Simulation summary

[WC] ordered Ge0.8Si0.2(100) slab (C2/m), hydrogen-terminated film, 11.6 Å thick: ionization energy = 4.49 eV
[DFT-r2SCAN] SiO2(100) slab (I41/amd), 3.5 Å thick film: ionization energy = 8.43 eV; vs measured: SiO2 (amorphous): ionisation energy = 9.4 eV
[DFT-HSE06] YScN2(110) slab (P4/mmm), 21.3 Å thick film: electron affinity = 2.76 eV
[PET-OMAD-S+D3(BJ) (machine-learned potential)] ordered In0.5Ga0.5Se (R3m), free-standing 2D crystal, 1 ML: cleavage energy = 0.49 J/m²
[PBEsol+D3] T2-MgAl2C2(10-11) slab (P-3m1), 10.5 Å thick film: ionization energy = 3.64 eV
[DFT-PBE] Sc4Se3Te3, neutral Se vacancy (6-fold site) in a sheet, 20-atom cell: ionization energy = 4.94 eV
[HSEsol] ScAlSb2 (R3m), neutral Al vacancy, 28-atom cell (remark: doubtful): theoretical widest gap near the Fermi level = 0.594 eV
[DFT-PBE] ordered Sn0.125Ge0.625Si0.25 (P3m1), neutral vacancy on the Sn sublattice, 32-atom simulation cell, with respect to the elemental phases: formation energy = 1.56 eV
[DFT-PBE] Ta2HfSi6 (C222): theoretical band gap = 0.00 eV
[DFT-PBE] ordered Cs0.5Li0.5Br0.25Cl0.75 (P-4m2) (remark: doubtful: the cell and its end members may not have kept one structure): energy of mixing from CsLiBr2 and CsLiCl2 in the P4/nmm structure = 8.036 meV/atom
[PET-OMAD-S (machine-learned potential)] δ-Pd2Al3, Zn-on-Al substitution (6-fold site), 1/18 substitution: substitution energy = 0.65 eV
[HSE06@PBE] zinc-blende GaN(110) slab (F-43m), 9.5 Å thick film: theoretical smallest direct gap = 2.811 eV; vs measured: bulk GaN (zincblende, F-43m): band gap = 3.3 eV (low temperature)
[rev-vdW-DF2] NbWSSe3 (P3m1), neutral vacancy on the Se sublattice (site 1 of 3), 24 atoms/cell: mean outward shift of the defect site's first shell of neighbours = 0.148 Å, largest shift of a host atom = 0.371 Å
[PBE+D3] BaIn4 (I4/mmm), neutral Ba vacancy, 25-atom cell, Ba-rich (remark: doubtful: it includes the strain energy of another functional's geometry): formation energy = 2.95 eV
[r2SCAN+rVV10+SOC] TiNbB2(010) slab (Amm2), 9.8 Å thick film: density of states within about 0.2 eV of the Fermi level = 0.585 states/eV per atom
[DFT (LDA)] CdSnAs2(11-20) slab (R-3m), 4.0 Å thick film: electron affinity = 4.23 eV; vs measured: CdSnAs2 (I-42d): electron affinity = 4.9 eV
[MACE-MPA-0 (machine-learned potential)] quartz-type AlAsO4: formation energy = -2.15 eV per atom; vs measured: formation enthalpy = -1431.1 kJ/mol (298.15 K)
[GFN1-xTB (tight binding)] SnGeSi22 (P1): hole mass (harmonic mean over directions) = 0.282 m_e, shear modulus (Hill average) = 44.57 GPa, Young's modulus (Hill average) = 113.4 GPa, highest zone-centre vibration of the computed cell = 452.8 cm⁻¹, energy of mixing from GeSi11 and SnSi11 in the Cm structure = -9.916 meV/atom, Poisson's ratio (Hill average) = 0.272
[DFT-PBE] L12 Fe3Ge(111) slab, 10.5 Å thick film: mean distance to the nearest neighbour = 2.526 Å, distance between the film's outermost nuclei = 8.857 Å, shortest distance between two atoms = 2.498 Å
[PBE+D3(BJ)] ordered W0.5Mo0.5S2 (P-3m1), Fe-on-Mo substitution, 1/8 substitution: lattice constant a = 3.150 Å, lattice constant c = 24.14 Å, mean distance from the doped site to its 6 nearest neighbours = 2.324 Å, change in volume per atom = -0.272 %
[HSE06@PBE] AgP2SbSe6 (C2): theoretical band gap = 1.62 eV
[DFT (LDA)] ZrGeTe4 (Cmc21), sheet, 2 layers: electron affinity = 4.46 eV
[DFT-PBEsol] ordered Zr0.5Ti0.5Se2, free-standing 2D crystal, with +0.5% equibiaxial strain applied in the sheet plane: lattice constant a = 3.626 Å, lattice constant b = 6.286 Å, height between the outermost atoms = 3.169 Å
[DFT-PBE] A15 Zr3Au (Pm-3n) (remark: doubtful: the average over energy may be far from the value at the Fermi level itself, and can even change the other way): density of states within about 0.4 eV of the Fermi level = 0.960 states/eV per atom